{"formula": "calcium lanthanum selenide (CaLaSe2)", "sg": "P4/mmm, #123", "xc": "HSEsol", "density of states within about 0.4 eV of the Fermi level [states/eV per atom]": 0.282}
{"formula": "lithium calcium ruthenium oxide (LiCa2RuO6)", "sg": "P21/c, #14", "case": "neutral point defect V_Ca, 40-atom supercell, referenced to the pure elements", "xc": "DFT-r2SCAN", "formation energy [eV]": 8.65}
{"formula": "FeSb2O6", "sg": "P42/mnm, #136", "case": "(1 0 0) slab, slab thickness = 9.4 Å", "xc": "DFT-HSE06", "remark": "doubtful: the result may have an error that comes from the set-up or the analysis", "largest spin moment on one atom [μB]": 3.936}
{"formula": "RhNiSi4", "sg": "R-3m", "case": "(11-20) surface, 5.8 Å film", "xc": "DFT-HSE06", "calculated band gap [eV]": 0.00}
{"formula": "indium gallium antimonide (InGa6Sb7)", "sg": "Cm, #8", "case": "neutral point defect In_Ga (site 5 of 6), supercell of 42 atoms", "xc": "DFT-r2SCAN", "mean outward shift of the defect site's first shell of neighbours [Å]": 0.128, "largest shift of a host atom [Å]": 0.137}
{"formula": "PdPt5Sn8", "sg": "P2/m", "xc": "DFT-PBEsol", "mean distance from Pt to its 8 nearest neighbours [Å]": 2.764, "mean distance from Pd to its 8 nearest neighbours [Å]": 2.771}
{"formula": "La-Ir-Au-Al compound LaIrAuAl5", "sg": "Imm2, #44", "case": "neutral point defect V_Au, supercell of 32 atoms", "xc": "OFR2", "density of states within about 0.4 eV of the Fermi level [states/eV per atom]": 0.370}
{"formula": "MgAgAs-type TiPtGe", "xc": "DFT-HSE06", "calculated widest gap near the Fermi level [eV]": 1.632, "calculated gap between filled and empty levels [eV]": 1.632}
{"formula": "lanthanum copper zinc silicide (La2CuZnSi2)", "sg": "P-6m2, #187", "xc": "DFT-PBEsol", "bulk modulus [GPa]": 84}
{"formula": "Al7P4As3", "sg": "R3", "xc": "DFT-r2SCAN", "formation energy [eV/atom]": -0.69}
{"formula": "Rh4Co", "sg": "C2/m", "xc": "DFT-PBEsol", "calculated band gap [eV]": 0.00}
{"formula": "TiPt8", "sg": "I4/mmm", "case": "Li substituting for Pt (next to 11 Pt and 1 Ti), 4.17% Li", "xc": "optB88-vdW", "density of states within about 0.4 eV of the Fermi level [states/eV per atom]": 0.761}
{"formula": "strontium copper oxide (SrCuO2)", "case": "thin film exposing the (100) face, roughly 9 Å in thickness, outermost Cu sites occupied by Ni", "xc": "DFT-HSE06", "calculated band gap [eV]": 0.00}
{"formula": "lithium magnesium zinc nitride (Li2MgZnN2)", "sg": "R3m, #160", "case": "(11-20) slab, slab thickness = 5.2 Å", "xc": "DFT-PBEsol", "ionization energy [eV]": 3.76}
{"formula": "Mg-Sc-Pt-Cu compound MgSc4PtCu2", "sg": "R-3m, #166", "xc": "DFT-PBEsol", "volume [Å³/atom]": 18.0}
{"formula": "LaTaN2O", "sg": "P21/m, #11", "case": "point defect Ge_N (4-fold site), substituted fraction x = 1/12", "xc": "DFT-r2SCAN", "net spin moment of the cell [μB]": 1, "largest spin moment on one atom [μB]": 0.293}
{"formula": "Sn2BiSb3Te8", "sg": "Cm", "case": "neutral Te vacancy (site 6 of 8), 42-atom cell", "xc": "r2SCAN+rVV10", "mean outward shift of the defect site's first shell of neighbours [Å]": -0.070, "largest shift of a host atom [Å]": 0.338}
{"formula": "Cu4Cd2Si2TeSe7", "sg": "Cm, #8", "xc": "DFT-r2SCAN", "formation energy [eV/atom]": -0.34}
{"formula": "2H-WS2", "sg": "P63/mmc", "case": "Er substituting for W, 1 in 8", "xc": "DSH", "calculated gap between filled and empty levels [eV]": 0.000}
{"formula": "BaGdO3", "sg": "R-3c", "case": "(10-10) surface, 3.6 Å film", "xc": "DFT-r2SCAN", "remark": "doubtful: the cells may differ in a second way, such as a distortion that only some of them made, so their differences needn't come from the stated change", "ionization energy [eV]": 4.09}
{"formula": "Hf2ZrGeO8", "sg": "I-42m, #121", "case": "neutral point defect Hf_i, supercell of 24 atoms", "xc": "DFT-r2SCAN", "calculated widest gap near the Fermi level [eV]": 1.250, "calculated gap between filled and empty levels [eV]": 1.095}
{"formula": "Pb7S3SeTe3", "sg": "Cm", "case": "neutral Pb vacancy (site 6 of 7), 42-atom cell, from the pure elements", "xc": "DFT-PBEsol", "remark": "doubtful", "formation energy [eV]": 2.18}
{"formula": "La-Cu-In compound LaCu4In", "sg": "F-43m, #216", "case": "neutral point defect La_Cu, 24-atom supercell, referenced to the pure elements", "xc": "DFT (LDA)", "remark": "doubtful: it includes the strain energy of another functional's geometry", "formation energy [eV]": 1.80}
{"formula": "barium osmium hydride (Ba2OsH6)", "sg": "Fm-3m, #225", "xc": "DFT-PBEsol", "volume [Å³/atom]": 14.0}